InAl3P3Sb in No. 25, +1.5% biaxial strain in the (001) plane by PET-OMAD-S (machine-learned potential) => min. optical phonon freq. at Γ (imag. as negative) 62.20 cm-1
BaIn2O4 (barium indium oxide) in No. 227, at 6 GPa by DFT-r2SCAN => min. optical phonon freq. at Γ (imag. as negative) 93.95 cm-1, one-third of the trace of the high-frequency dielectric tensor 3.981, isotropically averaged refractive index n(λ → ∞) 1.995, signed birefringence (n_ε − n_ω) 0.000
W3S8O in No. 65, at 4 GPa by DFT-PBEsol => min. optical phonon freq. at Γ (imag. as negative) -429.2 cm-1
MgY3N in Pm-3m by DFT (LDA) => min. optical phonon freq. at Γ (imag. as negative) 120.6 cm-1
Ga4AlP2As3 in No. 160 by SevenNet-l3i5 (machine-learned potential) => min. optical phonon freq. at Γ (imag. as negative) 43.68 cm-1
Ni3SnN in Pm-3m, +1.5% biaxial strain in the (111) plane by optB88-vdW => min. optical phonon freq. at Γ (imag. as negative) -27.77 cm-1
In3GaPSb3 in No. 6 by DFT-r2SCAN => min. optical phonon freq. at Γ (imag. as negative) 30.97 cm-1
EuOH in No. 166 by optPBE-vdW => min. optical phonon freq. at Γ (imag. as negative) 97.33 cm-1
InAl4P3As2 in No. 44, -3.6% biaxial strain in the (001) plane, other dimensions held by SevenNet-l3i5 (machine-learned potential) => min. optical phonon freq. at Γ (imag. as negative) 58.99 cm-1
Ni-Cu compound NiCu2 in No. 164, +2.25% uniaxial strain along [11-20] by CHGNet 0.3.0 (machine-learned potential) => min. optical phonon freq. at Γ (imag. as negative) 69.71 cm-1
Ca2Rh3As in R-3m by HSE12s => min. optical phonon freq. at Γ (imag. as negative) 97.13 cm-1
HgCd2S2Se in No. 160 by DFT-HSE06 => min. optical phonon freq. at Γ (imag. as negative) 29.11 cm-1